Crystal & Case & Theory & Remark & Result \\
\hline
aqueous-phase scission of the silicon–germanium bond in Si(GeH$_{3}$)$_{2}$F-GeH$_{3}$ (a molecular model for SiGe) by the OH⁻ ion & 1 M etchant, 3 more waters treated explicitly, associative channel & ωB97M-V/C-PCM//B3LYP-D4 & this method missed its lab check & ΔG of the reactant complex vs. separated reactants (25 °C) 28.5 kJ mol⁻¹; Gibbs free energy of the first transition state (Si-O bond formation and 2 H transfers) relative to the separated reactants at 25 °C 27.3 kJ mol⁻¹; Gibbs energy change from the separated reactants to the first intermediate (adduct) at 25 °C -35.2 kJ mol⁻¹; Gibbs free energy change at 25 °C from the separated reactants to the second intermediate, with the bond broken and a new group bonded to the central atom -31.5 kJ mol⁻¹; relative Gibbs energy of the third transition state (hydrogen transfer, 25 °C, separated reactants = 0) -21.8 kJ mol⁻¹; free energy of the product complex with respect to the isolated reactants at 25 °C -97.6 kJ mol⁻¹ \\
PH3 adsorbed on bare Rh(111) & coverage 1.01 per nm², intact & r2SCAN+rVV10 in VASP & this method missed its lab check; at best metastable, as a reacted form is lower in r2SCAN+rVV10 & adsorption energy E$_{ads}$ (negative = exothermic) -1.96 eV \\
amorphous gallium-zinc oxide (1:5 Ga:Zn) & O atom (bonded to 1 Ga and 2 Zn at 1.85 to 1.97 Å), non-defective cell, melt-quench realization 2 & r2SCAN & such values missed their lab check; a learned potential made the glass & C_Q(¹⁷O) 6.02 MHz; quadrupolar asymmetry 0.20 \\
the reaction CNH2* → NH2* + C* on Si-terminated C54-TiSi2(111) & - & harmonic transition-state theory on optB88-vdW//rev-vdW-DF2 & the same calculation in rev-vdW-DF2 missed its lab check on barriers & decadic logarithm of the forward rate coefficient in s⁻¹ at 200 °C 8.6; decadic logarithm of the forward rate coefficient in s⁻¹ at 300 °C 9.4; decadic logarithm of the forward rate coefficient in s⁻¹ at 400 °C 10.0 \\